Calculated properties

- hexagonal Mg₃Bi (#194): DFT-r2SCAN real relative permittivity (n² − k²) at 633 nm -11, imaginary part of the dielectric function at 633 nm 18
- Ca8Pd2Sn (C2/m): DFT-r2SCAN real relative permittivity (n² − k²) at 633 nm -5.8, imaginary part of the dielectric function at 633 nm 11
- Y2PdZn5 (Cmcm): DFT-r2SCAN real relative permittivity (n² − k²) at 633 nm -15, imaginary part of the dielectric function at 633 nm 13
- rhombohedral CaAg₂Al (#166): DFT-r2SCAN real relative permittivity (n² − k²) at 633 nm -8.9, imaginary part of the dielectric function at 633 nm 4.4
- trigonal Ba₂NiSn₆ (#164): DFT-r2SCAN real relative permittivity (n² − k²) at 633 nm 0.01, imaginary part of the dielectric function at 633 nm 20
- tetragonal YRu₄P₃ (#123): DFT-r2SCAN real relative permittivity (n² − k²) at 633 nm 5.4, imaginary part of the dielectric function at 633 nm 13
- monoclinic Sc₃Hf₂ZrN₆ (#12): DFT-r2SCAN real relative permittivity (n² − k²) at 633 nm -5.2, imaginary part of the dielectric function at 633 nm 0.96
- hexagonal Zr₉Mo₄Ru (#194): DFT-r2SCAN real relative permittivity (n² − k²) at 633 nm -5.1, imaginary part of the dielectric function at 633 nm 29
- Zr2Cu5Zn5 (Pmmm): DFT-r2SCAN real relative permittivity (n² − k²) at 633 nm -9.4, imaginary part of the dielectric function at 633 nm 16
- monoclinic La₄PtS₇ (#12): DFT-r2SCAN real relative permittivity (n² − k²) at 633 nm 7.0, imaginary part of the dielectric function at 633 nm 1.0
- Zn4Al5 (I4/mmm): DFT-r2SCAN real relative permittivity (n² − k²) at 633 nm -19, imaginary part of the dielectric function at 633 nm 37
- tetragonal MnNi₂Cu (#123): DFT-r2SCAN real relative permittivity (n² − k²) at 633 nm -2.9, imaginary part of the dielectric function at 633 nm 17
- tetragonal Y₂RuAl₄Ge₂ (#139): DFT-r2SCAN real relative permittivity (n² − k²) at 633 nm 2.4, imaginary part of the dielectric function at 633 nm 14
- Pd2SnSb (P-6m2): DFT-r2SCAN real relative permittivity (n² − k²) at 633 nm -12, imaginary part of the dielectric function at 633 nm 17
- cubic Sc₂NiGa (#225): DFT-r2SCAN real relative permittivity (n² − k²) at 633 nm 6.7, imaginary part of the dielectric function at 633 nm 11
- rhombohedral Sr₂Pt₆AlP (#166): DFT-r2SCAN real relative permittivity (n² − k²) at 633 nm 4.0, imaginary part of the dielectric function at 633 nm 17